Relaxed structures from a DFT study of Ti on In's site at the In core of the 90° Shockley partial in InP (F-43m)

They can include metastable forms and reference structures, such as a clean host or a free molecule. Learned potentials proposed many of the starting structures, and made any amorphous part.

The defect in the dipole's cell (In287P288Ti, charge +1), relaxed in r2SCAN:
576
Lattice="20.4103 -20.5032 0.021 22.9027 20.5032 -0.0398 0 0 16.707" pbc="T T T"
P 11.417 -10.668 0.022
P 18.673 -10.671 0.006
P 21.135 -7.26 0.003
P 28.302 -7.268 0.002
In 8.947 -6.372 0.017
In 23.546 -6.4 0.001
In 30.702 -6.437 0.024
P 30.78 -3.869 0.01
P 37.691 -3.929 -0.001
P 8.848 -3.816 0.017
P 23.691 -3.838 -0.003
In 3.963 -2.976 0.007
In 8.205 0.411 0.032
P 36.878 2.937 -0.007
P 22.068 2.992 -0.014
In 17.389 3.912 0.001
In 24.488 3.867 -0.015
P 24.599 6.421 -0.007
P 31.883 6.359 0.039
P 17.447 6.451 0.006
In 19.839 7.29 -0.003
In 27.02 7.266 -0.001
In 34.307 7.251 -0.007
P 12.653 9.777 -0.019
P 19.844 9.838 0.003
P 27.052 9.827 -0.006
In 15.042 10.627 0.032
In 22.239 10.698 -0.009
In 29.471 10.683 0.008
P 29.438 13.246 -0.014
P 22.184 13.255 -0.016
In 17.391 14.026 -0.004
In 24.588 14.108 -0.021
In 19.637 17.495 -0.032
P 3.553 -0.436 0.055
In 31.867 3.78 0.113
P 15.005 13.174 0.087
In 14.543 0.599 0.198
In 33.182 -3.089 0.289
P 33.929 -0.617 0.902
In 12.05 0.591 1.473
P 36.003 -0.628 1.742
P 12.749 -3.722 1.932
In 12.667 -6.302 2.032
P 30.044 -0.501 2.007
P 22.93 -0.424 2.048
In 25.377 0.446 1.986
In 40.853 0.451 2.036
P 11.431 3.035 2.014
In 6.759 3.895 2.035
In 13.791 3.94 2.047
In 9.069 7.277 2.029
In 23.224 17.515 2.048
P 22.85 20.062 2.041
P 17.627 -17.503 2.088
In 20.038 -16.643 2.094
P 19.913 -14.088 2.094
P 27.087 -14.063 2.067
In 15.03 -13.264 2.098
In 22.32 -13.238 2.092
P 15.035 -10.682 2.094
P 22.284 -10.68 2.09
P 29.451 -10.685 2.076
In 31.862 -9.909 2.084
In 10.213 -9.766 2.116
In 17.459 -9.812 2.091
In 24.685 -9.822 2.089
P 31.846 -7.37 2.091
P 24.718 -7.266 2.088
P 10.229 -7.179 2.103
P 17.507 -7.239 2.091
In 19.938 -6.397 2.089
In 27.119 -6.425 2.086
P 27.222 -3.866 2.078
P 5.221 -3.815 2.106
P 20.085 -3.834 2.089
In 36.512 -3.141 2.102
In 22.515 -2.966 2.077
In 29.62 -3.044 2.095
In 7.643 -2.917 2.142
In 15.27 -2.925 2.058
P 15.91 -0.441 2.11
In 4.793 0.433 2.128
In 18.28 0.434 2.103
P 4.397 2.977 2.071
P 18.514 2.988 2.084
P 25.706 2.992 2.06
In 35.545 3.721 2.08
In 28.163 3.823 2.071
In 20.907 3.861 2.083
P 35.508 6.319 2.069
P 21.009 6.416 2.086
P 28.243 6.391 2.081
P 13.847 6.47 2.08
In 30.676 7.238 2.131
In 16.249 7.269 2.094
In 23.41 7.285 2.084
P 16.247 9.811 2.115
P 23.438 9.843 2.082
P 30.705 9.82 2.096
In 18.637 10.667 2.093
In 25.848 10.7 2.081
P 18.585 13.218 2.094
P 25.811 13.261 2.071
In 20.971 14.09 2.076
In 28.226 14.127 2.077
P 20.837 16.645 2.057
In 34.224 -6.541 2.222
P 7.252 -0.376 2.246
P 33.033 2.882 2.251
P 34.164 -4.003 2.41
In 32.348 0.414 2.651
P 12.325 -0.424 3.861
In 28.82 0.425 4.038
In 37.086 0.429 3.991
In 11.636 -2.889 4.089
P 26.43 -0.438 4.13
P 39.567 -0.434 4.054
In 1.139 0.437 4.149
P 14.932 2.974 4.12
P 36.851 2.972 4.149
P 7.883 3.1 4.144
In 39.291 3.843 4.13
In 10.271 3.937 4.115
P 10.261 6.477 4.12
P 24.436 16.651 4.141
In 19.637 17.529 4.133
P 21.231 -17.516 4.181
In 23.631 -16.659 4.183
P 16.277 -14.099 4.18
P 23.509 -14.105 4.179
In 25.904 -13.252 4.173
In 18.696 -13.236 4.179
P 11.42 -10.681 4.195
P 18.671 -10.672 4.178
P 25.856 -10.7 4.174
In 28.253 -9.877 4.169
In 13.832 -9.768 4.173
In 21.088 -9.824 4.177
P 21.131 -7.263 4.175
P 28.249 -7.335 4.174
P 13.857 -7.182 4.153
In 30.662 -6.601 4.187
In 16.306 -6.361 4.183
In 23.54 -6.401 4.172
In 9.027 -6.241 4.193
P 30.64 -4.076 4.166
P 37.703 -3.901 4.203
P 16.424 -3.796 4.19
P 23.675 -3.843 4.167
P 9.063 -3.634 4.198
In 3.936 -2.989 4.183
In 18.893 -2.962 4.178
In 26.084 -2.986 4.162
P 3.546 -0.445 4.171
P 19.363 -0.432 4.229
In 14.717 0.408 4.191
In 21.793 0.441 4.175
P 29.353 2.944 4.183
P 22.091 2.991 4.165
In 17.319 3.84 4.161
In 24.509 3.86 4.154
P 17.413 6.395 4.179
P 24.618 6.422 4.164
P 31.878 6.35 4.243
In 34.309 7.235 4.164
In 12.657 7.285 4.167
In 19.808 7.256 4.172
In 27.037 7.282 4.166
P 12.644 9.823 4.174
P 19.829 9.81 4.176
P 27.08 9.851 4.164
In 15.051 10.617 4.21
In 22.225 10.681 4.17
In 29.502 10.731 4.175
P 22.174 13.238 4.163
P 29.507 13.313 4.159
In 17.393 14.046 4.188
In 24.576 14.096 4.157
In 31.848 3.771 4.333
P 15.026 13.155 4.264
In 8.361 0.583 4.385
In 32.924 -3.126 4.489
P 32.247 -0.637 5.128
In 10.849 0.586 5.659
P 30.167 -0.636 5.948
P 36.121 -0.501 6.135
In 40.821 0.436 6.146
In 29.581 -3.132 6.238
P 11.44 3.033 6.178
In 20.898 3.848 6.248
In 13.826 3.859 6.22
In 28.128 3.854 6.245
P 13.841 6.412 6.239
In 9.069 7.272 6.222
P 25.801 13.243 6.243
In 20.972 14.097 6.248
In 28.214 14.103 6.24
P 20.832 16.656 6.225
In 23.221 17.526 6.226
P 22.853 20.076 6.192
P 17.603 -17.514 6.262
In 20.021 -16.657 6.266
P 19.902 -14.098 6.268
P 27.086 -14.068 6.275
In 15.072 -13.219 6.269
In 22.312 -13.248 6.268
P 22.276 -10.689 6.266
P 29.452 -10.686 6.262
P 15.051 -10.65 6.258
In 31.856 -9.886 6.29
In 10.216 -9.771 6.281
In 17.475 -9.801 6.268
In 24.676 -9.832 6.26
P 24.704 -7.277 6.262
P 31.846 -7.345 6.3
P 10.229 -7.183 6.277
P 17.519 -7.235 6.266
In 27.107 -6.453 6.264
In 19.948 -6.396 6.265
In 12.666 -6.303 6.264
P 27.186 -3.899 6.26
P 5.197 -3.847 6.262
P 20.092 -3.838 6.262
P 12.736 -3.717 6.271
In 22.52 -2.974 6.261
In 36.505 -3.049 6.275
In 7.606 -2.927 6.259
In 15.239 -2.915 6.302
P 6.997 -0.437 6.316
P 22.933 -0.433 6.273
In 4.627 0.426 6.297
In 18.133 0.443 6.301
In 25.346 0.46 6.251
P 4.385 2.983 6.258
P 18.491 2.984 6.252
P 25.687 3.003 6.255
In 35.638 3.845 6.278
In 6.758 3.887 6.257
P 21.003 6.406 6.257
P 28.232 6.414 6.263
P 35.557 6.406 6.254
In 16.233 7.253 6.266
In 23.408 7.271 6.251
In 30.664 7.265 6.307
P 16.243 9.799 6.296
P 23.434 9.83 6.255
P 30.7 9.838 6.27
In 18.636 10.652 6.264
In 25.845 10.683 6.252
P 18.593 13.203 6.266
In 34.235 -6.531 6.367
P 15.678 -0.38 6.415
P 33.219 2.94 6.431
P 34.188 -3.987 6.485
In 33.841 0.463 6.821
P 10.588 -0.435 8.05
In 29.127 0.433 8.19
In 37.359 0.404 8.169
In 25.897 -13.207 8.349
In 28.277 -9.823 8.346
P 13.89 -7.222 8.332
P 23.692 -3.838 8.348
In 26.1 -2.963 8.342
In 11.258 -2.909 8.254
P 39.746 -0.452 8.279
P 26.638 -0.434 8.259
In 21.744 0.445 8.344
P 36.878 2.937 8.346
P 7.939 2.98 8.323
P 22.067 2.991 8.346
P 29.391 2.975 8.311
P 15.017 3.109 8.335
In 10.297 3.89 8.272
In 17.389 3.917 8.339
In 24.488 3.866 8.342
In 39.293 3.855 8.324
P 10.259 6.434 8.305
P 24.598 6.421 8.348
In 12.66 7.239 8.329
In 19.839 7.29 8.346
In 34.307 7.251 8.347
P 12.652 9.78 8.343
P 27.052 9.826 8.348
In 22.239 10.698 8.343
P 29.438 13.245 8.338
P 22.182 13.254 8.338
In 17.39 14.027 8.349
In 24.587 14.107 8.331
P 24.453 16.663 8.314
In 19.637 17.495 8.322
P 21.221 -17.518 8.357
In 23.618 -16.656 8.362
P 16.28 -14.089 8.361
P 23.512 -14.098 8.357
In 18.7 -13.234 8.36
P 11.417 -10.667 8.376
P 18.673 -10.672 8.357
P 25.874 -10.657 8.35
In 13.842 -9.797 8.355
In 21.09 -9.822 8.355
P 21.135 -7.26 8.355
P 28.302 -7.269 8.354
In 8.947 -6.373 8.366
In 16.325 -6.374 8.364
In 23.546 -6.4 8.353
In 30.702 -6.437 8.376
P 30.78 -3.87 8.362
P 37.691 -3.929 8.352
P 8.846 -3.817 8.362
P 16.461 -3.807 8.373
In 3.96 -2.978 8.358
In 18.918 -2.979 8.36
P 3.536 -0.439 8.419
P 19.323 -0.439 8.37
In 1.109 0.43 8.355
In 8.191 0.409 8.384
P 31.884 6.36 8.392
P 17.446 6.454 8.354
In 27.02 7.265 8.353
P 19.843 9.838 8.356
In 15.042 10.627 8.384
In 29.471 10.682 8.36
P 15.005 13.175 8.441
In 14.566 0.601 8.529
In 31.867 3.78 8.466
In 33.182 -3.089 8.641
P 33.931 -0.617 9.254
In 12.094 0.607 9.812
P 36.004 -0.629 10.095
P 12.729 -3.716 10.287
In 25.387 0.446 10.343
P 17.625 -17.504 10.442
In 20.036 -16.645 10.447
P 19.912 -14.09 10.446
P 27.086 -14.069 10.424
In 22.319 -13.24 10.444
P 15.036 -10.685 10.447
P 22.285 -10.682 10.441
P 29.449 -10.684 10.43
In 31.859 -9.905 10.442
In 17.462 -9.823 10.447
In 24.685 -9.824 10.441
P 31.844 -7.367 10.447
P 24.72 -7.268 10.439
In 19.945 -6.406 10.446
In 27.12 -6.425 10.438
In 12.665 -6.307 10.389
P 27.225 -3.866 10.429
P 20.097 -3.844 10.449
In 22.524 -2.97 10.433
In 29.622 -3.044 10.447
In 15.239 -2.922 10.449
P 30.048 -0.502 10.358
P 22.943 -0.429 10.41
In 40.848 0.45 10.392
P 4.399 2.978 10.426
P 11.428 3.029 10.37
P 18.502 3.002 10.437
P 25.709 2.992 10.416
In 35.545 3.72 10.433
In 28.165 3.824 10.425
In 6.765 3.887 10.389
In 13.787 3.931 10.395
In 20.905 3.863 10.44
P 35.508 6.318 10.422
P 21.005 6.416 10.439
P 28.243 6.391 10.435
P 13.848 6.459 10.442
In 9.065 7.279 10.382
In 16.248 7.268 10.442
In 23.408 7.284 10.438
P 23.436 9.842 10.435
P 30.704 9.82 10.449
In 18.636 10.664 10.446
In 25.847 10.699 10.435
P 18.584 13.216 10.447
P 25.809 13.26 10.424
In 20.97 14.088 10.429
In 28.225 14.125 10.428
P 20.836 16.644 10.411
In 23.223 17.513 10.402
P 22.844 20.06 10.4
In 15.03 -13.266 10.451
In 10.213 -9.768 10.469
P 17.516 -7.253 10.452
P 10.226 -7.179 10.455
P 5.218 -3.818 10.458
In 36.512 -3.142 10.455
In 7.636 -2.919 10.481
In 4.782 0.433 10.485
In 18.255 0.458 10.49
In 30.677 7.238 10.485
P 16.244 9.81 10.468
In 34.224 -6.541 10.576
P 7.243 -0.381 10.597
P 15.831 -0.385 10.631
P 33.034 2.882 10.604
P 34.164 -4.003 10.763
In 32.351 0.414 11.004
P 12.479 -0.467 12.224
In 37.084 0.428 12.345
P 39.565 -0.436 12.41
In 28.828 0.426 12.391
P 21.231 -17.516 12.534
In 23.63 -16.658 12.537
P 16.276 -14.103 12.533
P 23.507 -14.105 12.533
In 25.901 -13.252 12.526
In 18.697 -13.244 12.533
P 11.419 -10.681 12.548
P 18.675 -10.682 12.531
P 25.854 -10.701 12.528
In 28.25 -9.875 12.523
In 13.833 -9.773 12.526
In 21.09 -9.832 12.53
P 21.139 -7.272 12.529
P 28.248 -7.333 12.528
P 13.859 -7.185 12.506
In 30.66 -6.598 12.541
In 16.31 -6.373 12.537
In 23.546 -6.406 12.526
In 9.024 -6.25 12.547
P 30.639 -4.074 12.52
P 16.431 -3.806 12.543
P 23.685 -3.849 12.52
P 9.045 -3.635 12.549
In 3.936 -2.99 12.537
In 18.902 -2.97 12.531
In 26.091 -2.988 12.515
In 11.604 -2.932 12.451
P 3.544 -0.446 12.53
P 26.441 -0.441 12.483
In 1.137 0.436 12.505
In 21.798 0.441 12.527
P 14.926 2.86 12.463
P 29.357 2.945 12.536
P 22.088 2.99 12.519
P 36.85 2.971 12.503
P 7.898 3.091 12.5
In 17.309 3.839 12.517
In 39.29 3.84 12.484
In 10.277 3.947 12.47
In 24.509 3.86 12.508
P 17.399 6.39 12.533
P 24.617 6.421 12.518
P 10.261 6.482 12.473
In 19.802 7.249 12.526
In 34.31 7.234 12.517
In 12.658 7.284 12.525
In 27.037 7.281 12.519
P 12.644 9.821 12.529
P 19.824 9.804 12.53
P 27.079 9.85 12.518
In 22.221 10.677 12.524
In 29.501 10.73 12.528
P 22.172 13.235 12.517
P 29.504 13.313 12.512
In 17.393 14.045 12.542
In 24.574 14.094 12.51
P 24.436 16.649 12.495
In 19.637 17.528 12.487
P 37.702 -3.903 12.557
P 19.363 -0.437 12.582
Ti 14.669 0.429 12.551
P 31.879 6.35 12.597
In 15.051 10.616 12.565
P 15.025 13.154 12.618
In 8.396 0.576 12.704
In 31.851 3.771 12.686
In 32.924 -3.126 12.843
P 32.25 -0.637 13.481
In 10.904 0.578 13.998
P 30.171 -0.635 14.303
P 36.121 -0.502 14.49
In 40.82 0.435 14.501
P 11.442 3.033 14.529
P 22.852 20.075 14.547
P 17.602 -17.515 14.615
In 20.021 -16.658 14.621
P 19.902 -14.1 14.624
P 27.086 -14.071 14.626
In 15.072 -13.222 14.622
In 22.311 -13.25 14.623
P 15.052 -10.654 14.611
P 22.276 -10.691 14.622
P 29.451 -10.683 14.614
In 31.855 -9.883 14.643
In 10.215 -9.773 14.635
In 17.478 -9.812 14.619
In 24.676 -9.832 14.614
P 24.706 -7.278 14.618
P 10.226 -7.183 14.632
P 17.528 -7.25 14.612
In 27.108 -6.453 14.619
In 19.954 -6.405 14.615
In 12.665 -6.314 14.617
P 27.188 -3.899 14.616
P 5.202 -3.843 14.617
P 20.103 -3.847 14.609
P 12.723 -3.723 14.626
In 29.582 -3.13 14.593
In 22.529 -2.978 14.611
In 36.504 -3.05 14.629
In 7.609 -2.921 14.625
In 15.215 -2.902 14.62
P 22.948 -0.439 14.615
In 4.65 0.429 14.64
In 18.103 0.455 14.624
In 25.357 0.46 14.6
P 4.39 2.984 14.609
P 18.48 2.991 14.605
P 25.69 3.004 14.607
In 13.833 3.833 14.579
In 20.894 3.849 14.6
In 35.638 3.844 14.632
In 6.763 3.883 14.611
In 28.13 3.854 14.598
P 13.849 6.39 14.583
P 21 6.406 14.611
P 28.233 6.414 14.616
P 35.557 6.404 14.608
In 9.067 7.275 14.576
In 16.234 7.251 14.628
In 23.406 7.271 14.604
P 23.434 9.83 14.609
P 30.699 9.838 14.624
In 18.635 10.65 14.619
In 25.845 10.685 14.606
P 18.592 13.201 14.619
P 25.802 13.245 14.596
In 20.971 14.096 14.602
In 28.216 14.106 14.596
P 20.833 16.655 14.578
In 23.221 17.525 14.58
P 31.844 -7.343 14.653
In 34.235 -6.531 14.721
P 7.033 -0.423 14.65
P 15.583 -0.318 14.658
In 30.664 7.264 14.661
P 16.241 9.796 14.65
P 34.188 -3.987 14.839
P 33.218 2.939 14.785
In 33.841 0.463 15.176
P 10.596 -0.442 16.374
In 29.126 0.433 16.545
In 37.359 0.404 16.523
In 11.263 -2.914 16.626
P 39.746 -0.452 16.633
P 26.638 -0.434 16.614
In 10.297 3.893 16.633
P 21.223 -17.518 16.71
In 23.62 -16.657 16.715
P 16.28 -14.089 16.716
P 23.512 -14.098 16.711
In 18.7 -13.234 16.715
In 25.897 -13.205 16.7
P 25.873 -10.656 16.704
In 13.842 -9.8 16.706
In 21.089 -9.821 16.71
In 28.277 -9.823 16.701
P 13.891 -7.226 16.682
In 16.324 -6.375 16.693
P 16.461 -3.809 16.675
In 18.917 -2.977 16.694
In 26.099 -2.962 16.697
P 19.329 -0.439 16.673
In 1.121 0.431 16.704
In 21.748 0.446 16.671
P 7.94 2.981 16.679
P 29.391 2.975 16.665
P 15.018 3.103 16.69
In 39.293 3.855 16.678
P 10.26 6.436 16.653
In 12.664 7.234 16.674
P 24.455 16.665 16.668
